Simulation summary

Formula; Case; Method; Remark; O K-edge XANES onset shift (same atom, with defect minus without) [eV]; Shift of the intensity-weighted mean energy of the O K-edge absorption vs. the same atom with the defect absent [eV]
amorphous-phase InGaZnO4; "O atom (of a hydroxyl; neighbours Zn at 1.96 Å (which has 4 O), Zn at 2.14 Å (5 O), Ga at 2.30 Å (6 O); H at 0.983 Å; 0.98 Å from the defect) at interstitial H (charge +1; as a hydroxyl; nearest metals Ga at 2.5 Å, Zn at 2.5 Å, Zn at 2.7 Å, Ga at 2.8 Å and Ga at 3.0 Å)"; r2SCAN with a full core hole; "such values missed their lab check; a learned potential made the glass; includes a lasting rearrangement of the glass"; 1.47; 0.82